DFT results

Within LDA, CaMgF4 (P4/mmm) is found to have a formation enthalpy of -3.88 eV per atom.
yttrium orthoniobate (P2_1) was studied in MACE-MPA-0 (machine-learned potential), where its formation enthalpy equals -3.17 eV per atom.
Pt2AgCu3 (Pm) was studied in PBE, where its formation enthalpy equals -0.06 eV per atom.
Within LDA, ordered YAl0.5In0.5N2 (Cm) is found to have a formation enthalpy of -1.34 eV per atom.
Er4Co2InGe4 (C2/m) was studied in PBE, where its formation enthalpy equals -0.72 eV per atom.
Hf2TiCN2 (Pm) was studied in PBEsol, where its formation enthalpy equals -1.67 eV per atom.
VMo2Si6 (Fmmm) was studied in SevenNet-l3i5 (machine-learned potential), where its formation enthalpy equals -0.48 eV per atom.
Within PET-OMAD-S (machine-learned potential), B2Al2Sb3As (R3m) is found to have a formation enthalpy of 0.31 eV per atom.
Within MACE-MPA-0 (machine-learned potential), Li2NiAs2 (Cmcm) is found to have a formation enthalpy of -0.43 eV per atom.
Within PBEsol, Ta6AlSb (Pm-3) is found to have a formation enthalpy of -0.08 eV per atom.
Au5FBr4 (I4/mmm) was studied in PBEsol, where its formation enthalpy equals 0.08 eV per atom.
LuAlN2 (P4/mmm) was studied in PET-OMat-S (machine-learned potential), where its formation enthalpy equals -1.28 eV per atom.